Calculated properties

BaCa2ZnO4 (Cmmm); DFT-PBEsol; mean electronic relative permittivity 4.544; long-wavelength refractive index (mean over directions) 2.132
YSc2AlInN5 (Cm); r2SCAN+D3(BJ); mean electronic relative permittivity 7.886; long-wavelength refractive index (mean over directions) 2.808
Sr2SiSe5 (Cm); DFT-PBEsol (remark: doubtful); mean electronic relative permittivity 7.275; long-wavelength refractive index (mean over directions) 2.697
K2SO3 (P-3m1); r2SCAN+D3(BJ); mean electronic relative permittivity 2.423; long-wavelength refractive index (mean over directions) 1.557; birefringence (extraordinary less ordinary index) -0.036
CaAgRhH6 (F-43m), uniaxial [001] strain of +1.5%; DFT (LDA); mean electronic relative permittivity 5.776; long-wavelength refractive index (mean over directions) 2.403; birefringence (extraordinary less ordinary index) 0.011
MgBeHg2S4 (I-42m); EV93; mean electronic relative permittivity 6.058; long-wavelength refractive index (mean over directions) 2.461
ZnCd2S3 (P-3m1); DFT-r2SCAN (remark: doubtful); mean electronic relative permittivity 8.081; long-wavelength refractive index (mean over directions) 2.843
La2NbVO8 (I-4m2); DFT-PBEsol; mean electronic relative permittivity 4.141; mean lattice thermal conductivity at 300 K 5.220 W/(m K); lattice thermal conductivity across the c axis at 300 K 4.714 W/(m K); lattice thermal conductivity along the c axis at 300 K 6.232 W/(m K); mean lattice thermal conductivity at 300 K with a single isotope of each element 5.221 W/(m K); long-wavelength refractive index (mean over directions) 2.035
Na5CuSb2 (R-3m); DFT-PBEsol (remark: doubtful); mean electronic relative permittivity 9.745; mean lattice thermal conductivity at 300 K 0.636 W/(m K); lattice thermal conductivity across the c axis at 300 K 0.586 W/(m K); mean lattice thermal conductivity at 300 K with a single isotope of each element 0.636 W/(m K); long-wavelength refractive index (mean over directions) 3.122
ordered MgSe0.4S0.2Te0.4 (Cm); DFT-r2SCAN; mean electronic relative permittivity 4.540; long-wavelength refractive index (mean over directions) 2.131
Ca5AsP7 (Cm); DFT-r2SCAN; mean electronic relative permittivity 8.530; long-wavelength refractive index (mean over directions) 2.921
In2C3N6 (R32); DFT-r2SCAN; mean electronic relative permittivity 3.917; long-wavelength refractive index (mean over directions) 1.979; birefringence (extraordinary less ordinary index) 0.606
CsSrBiBr6 (P312), biaxially strained by +1.6% in the (11-20) plane, cell otherwise fixed; r2SCAN+D4; mean electronic relative permittivity 2.825; long-wavelength refractive index (mean over directions) 1.681
ordered AgCl0.75Br0.25 (I-42m), uniaxial [001] strain of +0.75%; DFT-r2SCAN; mean electronic relative permittivity 3.638; long-wavelength refractive index (mean over directions) 1.907
Cs2Pd2PtSe4 (Fmmm), +0.75% (010) biaxial strain; DFT-PBEsol (remark: doubtful); mean electronic relative permittivity 7.190; long-wavelength refractive index (mean over directions) 2.681
AlVO4 (F-43m); EV93; mean electronic relative permittivity 2.504; long-wavelength refractive index (mean over directions) 1.582; birefringence (extraordinary less ordinary index) 0.000
NaAcSbH (P-6m2); AK13 (remark: doubtful); mean electronic relative permittivity 8.995; long-wavelength refractive index (mean over directions) 2.999
BaSr2Y4O9 (R3); DFT-r2SCAN; mean electronic relative permittivity 3.722; long-wavelength refractive index (mean over directions) 1.929; birefringence (extraordinary less ordinary index) 0.015
ordered MgSn0.5Ge0.5As0.5P1.5 (P1); DFT-r2SCAN; mean electronic relative permittivity 8.651; long-wavelength refractive index (mean over directions) 2.941
BaSrZnF6 (Imm2); GAM; mean electronic relative permittivity 2.404; long-wavelength refractive index (mean over directions) 1.550
C2I4S2 (P21/c); r2SCAN+D3(BJ); mean electronic relative permittivity 5.163; long-wavelength refractive index (mean over directions) 2.272
GaSiO3 (P-31m); DFT-PBEsol; mean electronic relative permittivity 3.520; long-wavelength refractive index (mean over directions) 1.876; birefringence (extraordinary less ordinary index) 0.075
Cs2HfBrI5 (I4mm); DFT-PBEsol; mean electronic relative permittivity 4.301; long-wavelength refractive index (mean over directions) 2.074; birefringence (extraordinary less ordinary index) -0.050
ordered Sc0.25In0.5Al0.25N (Cmmm); DFT-PBEsol (remark: doubtful); mean electronic relative permittivity 8.662; long-wavelength refractive index (mean over directions) 2.943
K4ZnSb2 (R-3m); DFT-PBEsol (remark: doubtful); mean electronic relative permittivity 5.306; long-wavelength refractive index (mean over directions) 2.304
ordered TiPtGe0.5Si0.5 (R3m); EV93 (remark: doubtful); mean electronic relative permittivity 18.11; long-wavelength refractive index (mean over directions) 4.256
ordered Rb0.5K0.5CaSb (P4mm); DFT-r2SCAN; mean electronic relative permittivity 5.431; long-wavelength refractive index (mean over directions) 2.330
Rb2LaBiS4 (P2/m); DFT-PBEsol; mean electronic relative permittivity 5.998; long-wavelength refractive index (mean over directions) 2.449
KRbZnSnTe4 (I222); DFT-PBEsol (remark: doubtful); mean electronic relative permittivity 8.521; long-wavelength refractive index (mean over directions) 2.919
NaAg3HfS4 (P-43m); DFT-PBEsol; mean electronic relative permittivity 5.263; long-wavelength refractive index (mean over directions) 2.294; birefringence (extraordinary less ordinary index) 0.000
rocksalt AgCl; DFT-PBEsol; mean electronic relative permittivity 5.523; long-wavelength refractive index (mean over directions) 2.350; birefringence (extraordinary less ordinary index) 0.000 [experiment: electronic permittivity 4.04 (NaCl type), refractive index 2]
ordered Ga0.25Al0.75Sb (Pmm2); DFT-PBEsol (remark: doubtful); mean electronic relative permittivity 13.20; long-wavelength refractive index (mean over directions) 3.634